DFT results

contact between hcp Os(0001) (bottom) and fcc Ir(111) (top), bottom-up layer order, up to 0.4% applied strain, close-packed rows parallel by r2SCAN + Landauer transport (remark: this method missed its lab check; an idealized interface) => specific resistance 0.339 fΩ m², mean electron reflection probability (incident from the lower Os) 26.6 %, mean electron reflection probability (incident from the upper Ir) 43.8 %, Landauer conductance per area 1.039 ×10¹⁵ S/m²
product complex of the gas-phase reaction Hf(CH3O)(MeCp)2(CH3) + C6H5OH → Hf(OC6H5)(MeCp)2(CH3) + CH3OH, singlet; second reactant: a molecular model of a phenolic hydroxyl; surface modeled: an oxidised carbon mask, or a resist by ωB97X-D3(BJ) => H-O distance (bond that the reaction forms) 0.97 Å, H-O Mayer bond order (bond that the reaction forms) 0.91
silicon carbide (space group No. 186), recoiling C atom, 4H polytype, on one of the polytype's inequivalent sites, bonded to 4 Si, 192-atom cell at 0 K, kicked about 3° off [11-20], 36° from pointing at a bonded neighbour, on a line that passes 0.2 Å from the C atom 3.1 Å ahead by r2SCAN molecular dynamics (remark: not checked against measurements) => energy stored in the relaxed damage (after a recoil of 20.6 eV) 10.43 eV
vapor-phase elimination of atomic Cl from CuCl(NH<sub>2</sub>) to give Cu(NH<sub>2</sub>) by B2GP-PLYP-D3(BJ)//ωB97X-D3(BJ) (remark: not checked against measurements; the double hybrid and the other functionals disagree) => bond dissociation energy at 0 K 2.61 eV
2-atom Rh cluster on the bare GaAs(110) surface, putative ground state, reactive adsorption included by r2SCAN+rVV10 (remark: this method missed its lab check; an atom lies within the surface; it reacts with the surface, and a lower structure may well be missing) => binding energy per atom against isolated adatoms (positive if bound) 0.18 eV, energy per atom relative to the bulk metal 1.10 eV, binding energy per atom against free atoms (positive if bound) 4.68 eV
monoclinic hafnia, Mn substituting for Hf (Mn<sub>Hf</sub>), net spin moment: 4 μB for charge -1, 5 μB for charge -2 by r2SCAN meta-GGA (remark: the host also self-traps holes; such barriers missed their lab check, and real ones can be far lower) => Marcus capture barrier (hole capture at charge -2) 0.25 eV
clean α-MoO<sub>3</sub>(010) surface with an adsorbed Ru_6 cluster, best structure from the search, no reaction with the substrate by HSE06+D3(BJ)//r2SCAN+rVV10 (remark: the same calculation in r2SCAN+rVV10 missed its lab check; the program warned about an electronic state) => binding energy per atom against isolated adatoms (positive if bound) 0.50 eV, binding energy per atom against free atoms (positive if bound) 3.71 eV, energy to split into adsorbed clusters of 4 and 2 atoms 0.25 eV
gas-phase ligand exchange Ru(C2H5)Cp(CO)2 + AlCl3 → RuCpCl(CO)2 + Al(C2H5)Cl2 by PBE0-D3(BJ)//ωB97X-D3(BJ) (remark: not checked against measurements) => reaction enthalpy at 298 K 51.3 kJ/mol
TaN (space group P-6m2), cleavage on the (11-22) plane, WC-type structure, cut between atomic planes 1.03 Å apart, with Ta and N outermost on both sides by r2SCAN meta-GGA => rigid separation energy (at a rigid opening of 1.05 Å) 5.002 J/m², rigid separation energy (at a rigid opening of 1.4 Å) 6.040 J/m², rigid separation energy (at a rigid opening of 1.9 Å) 6.708 J/m², rigid separation energy (at a rigid opening of 2.6 Å) 7.111 J/m², rigid separation energy (at a rigid opening of 3.6 Å) 7.381 J/m², rigid separation energy (rigidly separated, far apart) 7.530 J/m²
initially bare Ge(100), with buckled dimers (p(2×2)), after adsorbing 6.3 HCl per nm², 1.28 nm² cell by r2SCAN+rVV10 (remark: a rebuilt layer, which a real surface needn't reach; this method missed its lab check on level shifts) => shift of the vacuum level from the unmodified surface (against the potential deep in the slab) 0.98 eV
V_O in amorphous In-Ga-Zn-O (In:Ga:Zn = 1:3:6 at. ratio), 154-atom model no. 6 by r2SCAN + transition-state theory (remark: a learned potential made the glass; not checked against measurements; corrected for the glass's own relaxation) => activation energy of the defect's diffusivity (charge +2, 100 to 400 °C) 1.38 eV, log10 of the diffusivity's Arrhenius prefactor in cm²/s (charge +2, 100 to 400 °C) -3.0
lone vanadium adatom on suspended monolayer graphene with a subnanometre pore of one missing C6 ring, its 6 rim atoms replaced by oxygen by r2SCAN+rVV10 (remark: this method missed its lab check) => binding energy (at its deepest site, against the free atom, positive if bound) 3.05 eV, energy relative to bulk V (at its deepest site) 1.86 eV, energy relative to an adatom on the pristine sheet (at its deepest site) -1.97 eV
surface reaction SiCl<sub>2</sub>_ads → SiCl_ads + Cl_ads on Rh(111) with 7.9 × 10¹⁴ cm⁻² of preadsorbed CO, slab area 1.01 × 10⁻¹⁴ cm² per cell by RPBE//rev-vdW-DF2 (remark: any barrier to entering the layer is left out) => energy of the transition state relative to the gas-phase reactant -0.89 eV
amorphous oxide with a metal composition of In:Ga:Zn = 10:1:1, O atom (bonded to 4 In; 3.52 Å from the defect) at an O vacancy holding two H (charge +2; as one H on metal and a hydroxyl; the missing O was bonded to 4 In; nearest metals In at 2.1 Å, In at 2.2 Å, In at 2.3 Å, In at 2.3 Å and In at 3.4 Å) by HSE06 on r2SCAN geometries (remark: such values missed their lab check; a learned potential made the glass) => quadrupole coupling C_Q of ¹⁷O 2.05 MHz
gas-phase ion-pair formation e⁻ + SbH2(tBu) → SbH(tBu)⁺ (rearranged) + H⁻ + e⁻ by r2SCAN-D4//ωB97X-D3(BJ) (remark: not checked against measurements) => thermochemical threshold energy at 0 K 9.62 eV
an adlayer of RuCp on Ru/Si-terminated CsCl-type RuSi(110), 0.97 nm² cell by RPBE//rev-vdW-DF2 (remark: not checked against measurements; at best metastable in rev-vdW-DF2; a forced packing, past saturation) => mean formation energy per adsorbate (5.1 per nm², against Ru(s), CH4(g) and H2(g)) 8.36 eV
Ga<sub>4</sub>Cr (space group No. 229), r²SCAN geometry by DFT (PBEsol) => mean Fermi velocity 4.42 ×10⁵ m/s
bare (100) surface of TiN, ordered monolayer of the alkyne C10H18 (R-C≡CH → RCC* + ½ H2, R = octyl), packing density 4.48 molecules/nm², 2 per supercell by rev-vdW-DF2 => number of gauche bonds in the tails 0 per cell, mean number of bonds to the surface 1 per molecule, mean bond length from the molecule's C to the surface's Ti 2.07 Å
clean Cu(111) surface, RuO4 adsorbed on a full inhibitor layer of CF3COOH (bound by CF3COOH → C2O2F3* + ½ H2; 6.1 per nm²), less one molecule per cell,, 1.48 nm² of surface per supercell by r2SCAN+rVV10 (remark: the inhibitors move aside, over an unknown barrier) => shortest distance from the molecule's O to the surface's Cu 1.94 Å, height of the precursor's Ru above the undisturbed layer's top heavy atom -2.3 Å, net Bader charge of the adsorbed molecule -1.70 e
N<sub>2</sub>H<sub>4</sub> adsorbed on Br-precovered Mo(110) with 3.6 Br atoms per nm², slab area 1.12 × 10⁻¹⁴ cm² per cell by r2SCAN+rVV10//rev-vdW-DF2 (remark: the same calculation in rev-vdW-DF2 missed its lab check on clean surfaces) => adsorption energy (negative if bound) -1.87 eV, change in adsorption energy from the clean surface (positive if weaker) 0.01 eV
an extra Li atom in amorphous Zn2SiO4, charge +1, mean over cells by HSE06 on r2SCAN geometries (remark: not checked against measurements; a learned potential made the glass; a lower path may be missing) => barrier to migrate 10 Å from its lowest site 1.15 eV
Rh<sub>5</sub>Mg<sub>2</sub>GeB<sub>2</sub> (space group No. 127), r²SCAN geometry by PBEsol + Boltzmann transport with a constant mean free path (remark: the same calculation in r2SCAN missed its lab check) => apparent carrier density from the size of the mean Hall coefficient at 295 K 0.573 ×10²² cm⁻³, Hall mobility at 295 K per nm of mean free path 3.65 cm²/(V s)
gas-phase ion-pair dissociation e⁻ + Al(SiCl<sub>3</sub>)Cl<sub>2</sub> → Al(SiCl<sub>3</sub>)Cl⁺ + Cl⁻ + e⁻ by B2GP-PLYP-D3(BJ)//ωB97X-D3(BJ) (remark: not checked against measurements) => thermochemical threshold energy at 0 K 8.50 eV
osmium (space group No. 194), free-standing 1.16 nm diameter [10-10] nanowire, 36 atoms per unit cell by PBEsol on rescaled r2SCAN geometries (remark: not checked against measurements) => excess energy over the bulk crystal (0 K) 1.276 eV/atom, excess energy per nominal surface area (0 K) 4.27 J/m²